{"formula": "C–H bond scission in adsorbed ethylcyclopentadienyl to give cyclo[C(CH2CH2)CHCHCHCH]* + H* on Ru(10-11)", "xc": "harmonic transition-state theory on RPBE//rev-vdW-DF2", "lg(k_fwd/s⁻¹) at 200 °C": 7.1, "lg(k_fwd/s⁻¹) at 300 °C": 8.1, "lg(k_fwd/s⁻¹) at 400 °C": 8.7, "log₁₀(k_−1/s⁻¹), reverse step, per site with θ = 1 for each reacting adsorbate, T = 300 °C": 6.5}
{"formula": "the reaction Mo(acac)2* + H* → Mo(acac)* + Hacac* on Mo(110)", "case": "Hacac: acetylacetone (enol), acac: acetylacetonate", "xc": "harmonic transition-state theory on r²SCAN+rVV10//rev-vdW-DF2", "remark": "the same calculation in rev-vdW-DF2 missed its lab check on barriers; a lower path, on which other bonds change too, may exist; only an estimate, as no saddle converged", "log10 of the forward rate constant in site⁻¹ s⁻¹ at 200 °C and unit coverages": -24.0, "log10 of the forward rate constant in site⁻¹ s⁻¹ at 300 °C and unit coverages": -17.5, "log10 of the forward rate constant in site⁻¹ s⁻¹ at 400 °C and unit coverages": -12.9, "log₁₀(k_−1/s⁻¹), reverse step, per site with θ = 1 for each reacting adsorbate, T = 300 °C": -1.4}
{"formula": "reaction Rh(acac)(CO)2* → Rh(CH3C(O)CHC(CH2)O)(CO)2* + H* on Rh(111) precovered with 6.4 CH3 per nm²", "case": "1.57 nm² cell, acac: acetylacetonate", "xc": "harmonic transition-state theory on RPBE//rev-vdW-DF2", "remark": "the barrier may be too high, as the path starts above the reactants' lowest state; may be too fast, as any rise to the separated fragments isn't counted", "lg(k_fwd/s⁻¹) at 200 °C": -11.5, "lg(k_fwd/s⁻¹) at 300 °C": -7.5, "lg(k_fwd/s⁻¹) at 400 °C": -4.6, "log₁₀ of the reaction probability per gas-surface collision at 300 °C, without blocking by the layer": -24.7}
{"formula": "the reaction Ir(acac)3* → Ir(CH3C(O)CC(CH3)O)(acac)2* + H* on Ir(111) precovered with 7.4 Si per nm²", "case": "1.61 nm² cell, acac: acetylacetonate", "xc": "harmonic transition-state theory on RPBE//rev-vdW-DF2", "remark": "may be too fast, as any rise to the separated fragments isn't counted", "lg(k_fwd/s⁻¹) at 200 °C": 5.8, "lg(k_fwd/s⁻¹) at 300 °C": 7.1, "lg(k_fwd/s⁻¹) at 400 °C": 8.1, "log10 of the reaction probability per gas-surface collision at 300 °C": -12.6}